Simulation summary

At the r2SCAN+rVV10 level, a single layer of Ga₂S₃ adopting an α-In₂Se₃-type lattice (uniform polarization reversal at fixed lattice, starting with the fourfold metal below and sixfold above, s is the path length over all atoms) (remark: not checked against measurements) shows an energy relative to the start at s = 0.3 Å of 8.0 meV per 5-atom cell, an energy relative to the start at s = 0.6 Å of 24.7 meV per 5-atom cell, an energy relative to the start at s = 0.89 Å of 49.5 meV per 5-atom cell, an energy relative to the start at s = 1.18 Å of 72.5 meV per 5-atom cell, an energy relative to the start at s = 1.46 Å of 87.0 meV per 5-atom cell and an energy relative to the start at s = 1.73 Å of 92.3 meV per 5-atom cell.